Calculated properties

* Ti2P (No. 189), after r2SCAN structural relaxation: LAK product of bulk resistivity and electron mean free path for current along a, with constant mean free path 20.4 ×10⁻¹⁶ Ω m², ρλ along the c axis at constant λ 23.9 ×10⁻¹⁶ Ω m², constant-mean-free-path ρλ (harmonic mean over the three principal axes) 21.5 ×10⁻¹⁶ Ω m²
* amorphous InGaZnO4 (cooled at 270 K/ps), Ga atom (bonded to 4 O; 2.55 Å from the defect) at interstitial H (charge -1; as a hydroxyl; nearest metals Zn at 2.4 Å, Ga at 2.4 Å, Ga at 2.5 Å, In at 2.7 Å and Zn at 2.7 Å): LAK on r²SCAN geometries (remark: such values missed their lab check; a learned potential made the glass; the structure isn't a minimum in HSE06; it may ionize in a larger cell; metals trap two of the electrons, and in HSE06 such forms are almost never as stable as charge +1) C_Q (e²qQ/h) of ⁷¹Ga 16.8 MHz
* reaction TaCp(CO)4(g) + 3 Al(CH3)3(g) + 28/11 H2(g) → Al3Ta(s) + CpH(g) + 27/22 C2H4(g) + 4 CO(g) + 72/11 CH4(g): ωB97M-V with measured sublimation enthalpies and rev-vdW-DF2's formation energy of the solid (remark: this method missed its lab check) ΔH_298K for the reaction -1.49 eV
* CCHC(CHC)CHC on the (0001) surface of cobalt: RPBE//rev-vdW-DF2 (remark: the same calculation in rev-vdW-DF2 missed its lab check) E_f (vs. CH4(g), H2(g)) 11.16 eV
* free-standing monolayer GeSe (puckered): r²SCAN+rVV10 with spin–orbit coupling (remark: such values missed their lab check) VBM relative to the vacuum level -4.97 eV
* the reaction Al(CH3CH(CH2)CH3)3* + IrCl(CO)3* → Al(CH3CH(CH2)CH3)3Cl* + Ir(CO)3* on Al/Ir-terminated IrAl(110): RPBE//rev-vdW-DF2 (remark: only an estimate, as no saddle converged) activation energy Ea (reference: reactants adsorbed separately) 0.52 eV
* adsorbed CH2CC on Al-terminated RuAl(100): RPBE//rev-vdW-DF2 (remark: the same calculation in rev-vdW-DF2 missed its lab check) E_f (vs. CH4(g), H2(g)) 5.03 eV
* amorphous mixed oxide of indium, gallium and zinc in the atomic proportions 10:1:1, O atom (bonded to 4 In; 3.23 Å from the defect) at interstitial H (charge -1; as H on metal; nearest metals In at 1.9 Å, In at 2.2 Å, In at 2.5 Å, In at 3.4 Å and In at 3.6 Å): LAK on r²SCAN geometries (remark: such values missed their lab check; a learned potential made the glass; usually not the lowest form at this charge; includes a lasting rearrangement of the glass) ¹⁷O QCC (C_Q) 1.67 MHz
* Si2H6 precursor or reactant on an unpassivated monoclinic HfO2(-111) surface, coverage 0.76 per nm², reacted: split into SiH3 (on O) and SiH3 (on Hf), 1 Si-Si bond opened: ωB97M-V//r²SCAN+rVV10 (remark: not checked against measurements; other products may be lower) reaction energy for chemisorption from the gas, with reaction at the surface (negative = exothermic) -1.61 eV
* bare (111)-oriented copper surface, surface Cu atom (bonded to 9 Cu, and to Al of the adsorbate; level with the adsorbate-free surface's top heavy atom) beside reacted AlH3(NEtMe2) (split into C4H13AlN (on Cu) and H (on Cu)), adsorption density 1.14 nm⁻²: PBEsol ΔSCF on r²SCAN+rVV10 geometries (remark: its lab check passed, but had no case like this; other products may be lower) Cu 2p3/2 binding energy (referenced to the Fermi level, calibrated to one measured line) 932.66 eV, Cu 2p3/2 binding energy shift relative to the substrate peak -0.16 eV
* H2O on Al-terminated θ-CuAl2(001): detailed balance with unit sticking on rev-vdW-DF2 (remark: this method missed its lab check on binding energies) log10 of the desorption rate constant in s⁻¹ at 200 °C 9.8, log10 of the desorption rate constant in s⁻¹ at 300 °C 10.7, log10 of the desorption rate constant in s⁻¹ at 400 °C 11.4
* a-Si3N4 surface bearing 4.3 NH2 groups and 4.3 NH groups per nm², reaction [C4H10N]H* + HfCp(NMe2)3 → [C4H10N]Hf(C5H5)(NMe2)2* + HNMe2 (HfCp(NMe2)3 = (cyclopentadienyl)tris(dimethylamido)hafnium) at a full inhibitor layer of butylamine (bound by BuNH2 → C4H11N*; 1.7 per nm²), less one molecule per cell,, in-plane cell area 1.16 nm², pressure of the gas 10 Pa: transition-state theory on ωB97M-V//r²SCAN+rVV10 (remark: not checked against measurements; its edge-sharing tetrahedra may be unusually reactive; one patch of a glass that a learned potential made; the slab has a lower form; with estimated vibrations) log10 of net reaction events per site per second at 150 °C, disregarding competing reactions 2.8, log10 of net reaction events per site per second at 250 °C, disregarding competing reactions 1.7, log10 of net reaction events per site per second at 350 °C, disregarding competing reactions 0.9
* the aqueous equilibrium [Zn(NH2OH)(H2O)5]²⁺ + NH2OH ⇌ [Zn(NH2OH)2(H2O)4]²⁺ + H2O, ligand, in any protonation state: hydroxylamine: DLPNO-CCSD(T)/CBS//B3LYP-D4 plus ωB97M-V/SMD solvation with no outer waters (remark: the same calculation in ωB97M-V/SMD missed its lab check; the method's mean absolute error on like measurements is 9.5 log units; a structure keeps a stray imaginary mode) base-10 logarithm of the binding constant K at 25 °C 1.6
* zinc-blende boron nitride, interstitial Cr: r²SCAN with HSE06 band edges (remark: a lower state may be missing; less sure for a partly filled d or f shell; an unsure finite-size correction; the host's gap may be too narrow) E(+2/+3) - E_VBM 0.30 eV, E_CBM - E(+2/+3) 5.49 eV, E(+1/+2) - E_VBM 1.61 eV, E_CBM - E(+1/+2) 4.18 eV
* Si(001)-2×1 surface with a single subsurface Ge atom beneath the reactive site, otherwise clean, reaction SiH2Cl* → SiHCl* + H* (decomposition of an adsorbed fragment; the group's H moves to a surface Si atom that is three or more bonds from its site, and its Si atom bonds to a surface Si atom that is two bonds from its site) at the two atoms of one dimer (Si-SiH2Cl and Si-Cl), lateral cell area of 2.36 nm²: transition-state theory on HSE06-D3(BJ)//r²SCAN+rVV10 (remark: r2SCAN+rVV10 missed its lab check on barriers; a bare dimer is flat rather than buckled in some state; a lower path may exist; a spin crossing wasn't calculated; its electronic state is in doubt) log10 of k in 1/s for the activated step at a temperature of 400 °C 5.4, log10 of k in 1/s for the activated step at a temperature of 600 °C 7.1, log10 of k in 1/s for the activated step at a temperature of 800 °C 8.2, log10 of k in 1/s for the activated step at a temperature of 1000 °C 9.0
* B-niobium pentoxide (No. 15), Cr on the Nb site: G0W0@r²SCAN + r²SCAN relaxation energies (remark: less sure for a partly filled d or f shell; the host's gap is unsure; not converged with the cell's size; not checked against measurements) E(0/+1) - E_VBM 1.64 eV
* Ga-doped m-ZrO2 (P21/c), 6.25 cat% Ga, with 1.56% compensating O vacancies, polar-phase (001) in-plane lattice, ε∥ = -2%, this phase in its lowest-energy epitaxial orientation, single quasirandom Zr30Ga2O63 supercell: r²SCAN+rVV10 cell volume divided by the number of cation sites 33.93 Å^3, average biaxial film stress σf (compressive negative) -8.2 GPa
* amorphous mixed oxide of indium, gallium and zinc in the atomic proportions 5:1:3, O atom (bonded to 3 In and 1 Ga; to 2 In, 1 Ga and 1 Zn without the defect; 2.91 Å from the defect) at interstitial H (charge -1; as a hydroxyl; nearest metals Zn at 2.4 Å, In at 2.6 Å, Zn at 2.6 Å, In at 2.7 Å and Zn at 2.9 Å): HSE06 on r²SCAN geometries (remark: such values missed their lab check; a learned potential made the glass; it may ionize in a larger cell; metals trap two of the electrons, and in HSE06 such forms are almost never as stable as charge +1; includes a lasting rearrangement of the glass) ¹⁷O QCC (C_Q) 3.40 MHz
* polar Pca2₁ phase of HfO2 with 6.25 cat.% Si, film orientation (001), biaxial strain -2%, one Hf30Si2O64 SQS, switching path: uniform, via tetragonal: r²SCAN+rVV10 (remark: the tetragonal structure is distorted) mean anion shift relative to the cation sublattice 0.528 angstrom, Z* of an anion averaged over its travel -1.98 e
* loss of a C atom from CH3C* to the Ir(111) surface, leaving CH3* + C*: RPBE//rev-vdW-DF2 Ea from the adsorbed reactant 1.92 eV
* zinc oxide (No. 186), Li_i at the I2 fault lying in the (0001) plane, in the q = +1 charge state: PBEsol on r²SCAN geometries (remark: not checked against measurements) minimum segregation energy over sites in the planar fault, for the side of the polar fault on which the defect has the lower energy, negative if bound to the fault -0.184 eV
* free pair of neutral nickel and rhenium atoms, projectile: Re, target: Ni at rest, energy: lab frame, scattering: classical, potential: repulsive part, state: lowest found: scalar-relativistic r²SCAN (remark: not checked against measurements) Sn at 417 eV 613 eV Å², Sn at 1252 eV 1220 eV Å², Sn at 4173 eV 2390 eV Å², Sn at 12518 eV 4050 eV Å²
* Pd15P2 (No. 148), after r2SCAN structural relaxation: PBEsol specific Sharvin conductance, (0001) plane 0.349 ×10¹⁵ S/m², specific Sharvin conductance, (10-10) plane 0.353 ×10¹⁵ S/m², specific Sharvin conductance, (11-20) plane 0.352 ×10¹⁵ S/m², specific Sharvin conductance, (10-11) plane 0.351 ×10¹⁵ S/m²
* beta-gallium oxide, O vacancy, orientation-averaged, 1×10²⁰ cm⁻³ neutral defects on three-coordinate oxygen sites bonded to two octahedral gallium atoms: PBEsol (partly with r²SCAN force constants) + T-matrix and Boltzmann transport (remark: the same calculation in r2SCAN missed its lab check; a lower structure may have been missed; this charge state may not be the stable one) phonon thermal conductivity at 200 K 20.3 W/m-K, phonon thermal conductivity at 400 K 10.2 W/m-K, phonon thermal conductivity at 600 K 6.93 W/m-K